Computed values

LaPrZr₂O₇ (space group No. 74) / r2SCAN meta-GGA / energy separation ΔE to the next valence band 0.00 eV
InTiI₄ (space group No. 12) / r2SCAN+U+rVV10 / CBM effective mass 4.50 m_e
Ba₂InZrO₆ (space group No. 225) / r2SCAN meta-GGA / elastic constant C11 241 GPa / elastic constant C12 74.9 GPa / elastic constant C44 59.5 GPa
NiPdAu (space group No. 129) / r2SCAN meta-GGA / ρλ along the worst axis 11.8 ×10⁻¹⁶ Ω m² / transport spin polarization 30 %
MgMnAu2 (space group P4/mmm) / r2SCAN meta-GGA / V/N 16.9 A^3/atom
EuMgSi (space group No. 62) / r2SCAN meta-GGA / elastic constant C44 49.0 GPa / elastic constant C55 35.3 GPa / elastic constant C66 50.4 GPa
MgFeSnO4 (space group Imma) / r2SCAN+U / m_h* along c 7.1 m_e / m_h* (∥ b) 20 m_e
Ra2YIrO6 (space group Fm-3m) / r2SCAN meta-GGA / highest O NQR frequency 1.38 MHz
RbCaGaF6 (space group Imma) / r2SCAN with spin–orbit coupling / r2SCAN band gap with spin-orbit coupling 6.91 eV
C15H8N2OS (space group P21) / r2SCAN+rVV10 / formation energy per atom 0.03 eV atom⁻¹
Sc5Ru4Al (space group P4/mmm) / r2SCAN meta-GGA / G-modulus 57.1 GPa / Young modulus 149 GPa / Poisson's coefficient ν 0.31 / ρ_calc 6.43 g/cm³ / hydrostatic bulk modulus 129 GPa / universal anisotropy factor A_U 0.20
Sr₃BiAs (space group No. 14) / r2SCAN+rVV10 / electron effective mass m_e* at 15° to [101] 0.15 m_e / electron effective mass m_e* at 13° to [101̄] 0.17 m_e / effective electron mass in the b direction 0.21 m_e
NaCu₂RuCl₈ (space group No. 2) / HSE06 hybrid DFT / computed band gap 0.72 eV
Zn₂Ga₅Al₂ (space group No. 2) / r2SCAN meta-GGA / number of electrons in occupied 3d states per Zn atom 9.9 / centroid of the occupied Zn 3d PDOS (E_F = 0) -7.84 eV / number of electrons in occupied 4s states per Ga atom 1.2 / centroid of the occupied Ga 4s PDOS (E_F = 0) -5.88 eV / number of electrons in occupied 4p states per Ga atom 2.1 / centroid of the occupied Ga 4p PDOS (E_F = 0) -4.13 eV
Ti2Ta (space group P6/mmm) / r2SCAN meta-GGA / number of electrons in occupied 3d states per Ti atom 2.9 / centroid of the occupied Ti 3d PDOS (E_F = 0) -1.45 eV / number of electrons in occupied 5d states per Ta atom 4.1 / centroid of the occupied Ta 5d PDOS (E_F = 0) -1.84 eV
LaYbSe₃ (space group No. 63) / HSE06 hybrid DFT / largest absolute integrated magnetization in any Yb atomic sphere 0.95 μ_B